Computed values

At the DFT (r2SCAN) level, a (10-11)-oriented rhombohedral Ba2Pd17 surface in R-3m, No. 166 (slab: large) shows an adsorption energy of CO calculated with the r²SCAN functional of -2.32 eV. According to DFT (r2SCAN), a (10-12)-oriented hexagonal RhB surface has an adsorption energy of CO calculated with the r²SCAN functional of -1.476 eV. At the DFT (r2SCAN) level, monoclinic PdPtSi2 in P21/m, No. 11 (remark: −1.13 eV on another face) shows an adsorption energy of CO calculated with the r²SCAN functional of -0.76 eV. At the DFT (r2SCAN) level, a (121)-oriented monoclinic Mg6Pt5Zn surface in P2/m, No. 10 (slab: large) shows an adsorption energy of CO calculated with the r²SCAN functional of -1.231 eV.